First-principles data

At the ωB97X-D3(BJ) level, the product complex for the gas-phase ligand-exchange reaction TiH2F2 + SiH4 → TiH3F + SiH3F (singlet) shows a Ti-F distance (bond that the reaction breaks) of 3.72 Å, a Ti-F Mayer bond order (bond that the reaction breaks) of 0.02, a Si-H distance (bond that the reaction breaks) of 1.75 Å, a Si-H Mayer bond order (bond that the reaction breaks) of 0.41, a Ti-H distance (bond that the reaction forms) of 1.75 Å and a Ti-H Mayer bond order (bond that the reaction forms) of 0.51.